{"compound": "electron-induced heterolytic dissociation BH(CO) → BH⁻ + CO⁺ in the gas phase", "method": "CCSD(T)//ωB97X-D3(BJ)", "remark": "not checked against measurements", "reaction threshold energy from thermochemistry at 0 K [eV]": 15.49}
{"compound": "the reaction CHNH2* → NH2* + CH* on Si-terminated PtSi(011) (axes b < a < c)", "method": "RPBE//rev-vdW-DF2", "remark": "not checked against measurements; the surface itself rearranges", "reaction energy for separately adsorbed reactants and products [eV]": -0.05}
{"compound": "freestanding nanosheet of polar Pmn2_1-phase HfO2 with (110) faces and 5 cation layers", "system": "Miller indices referred to a 3.4 × 5.1 × 3.8 Å cell, 4 H2O adsorbed per 47 Å² surface cell on each side", "method": "LDA on r2SCAN+rVV10 geometries", "remark": "not checked against measurements", "E_rel w.r.t. monoclinic P21/c bulk and H2O(g) at 0 K [meV per cation]": -127.8, "parent-crystal ΔE vs. bulk monoclinic (P21/c) [meV per cation]": 101.0}
{"compound": "single helium atom on a pristine suspended single-layer 1H-WSe2 membrane", "system": "at the TS for diffusion through the layer", "method": "r2SCAN+rVV10", "remark": "the top may be in a higher spin state", "net spin magnetic moment μ_s [μB]": 0.00}
{"compound": "fcc Ir(111) / Si-terminated fluorite NiSi2(111) junction", "system": "written bottom/top, 13:7 surface unit cells matched, mismatch strain up to 1.4%, each crystal twisted by 5° from the previous one (close-packed rows)", "method": "DFT (r2SCAN)", "remark": "an idealized interface", "net charge per unit area of the bottom Ir from Bader analysis [e/nm²]": -5.8, "net Bader charge per area of the upper NiSi2 [e/nm²]": 5.8}
{"compound": "the reaction Ti(NH2)F3* → Ti(HF)(NH)F2* on N/Ti-terminated TiN(100)", "method": "RPBE//rev-vdW-DF2", "activation energy (E_a) relative to the adsorbed reactant state [eV]": 2.52}
{"compound": "pristine W(110)", "system": "tetrakis(dimethylamido)hafnium adsorbed on a full inhibitor layer of methoxytrimethylsilane (bound by SiMe3(OMe) → SiC4H11O* + ½ H2; 2.7 per nm²), slab cell with a surface area of 1.48 nm²", "method": "r2SCAN+rVV10", "remark": "not checked against measurements", "molecular adsorption energy (negative if bound) [eV]": -0.66}
{"compound": "Si(100)-(2×1) with two H per dimer, one on each dimer atom", "system": "reaction PH2(tBu) → PH2* + tBu* (opening one of the surface's Si-Si bonds; PH2(tBu) = (tert-butyl)phosphine), slab cell with a surface area of 1.18 nm²", "method": "r2SCAN+rVV10", "remark": "not checked against measurements", "ΔE_rxn (separated reactants → adsorbed products, surface annealed) [eV]": -0.16}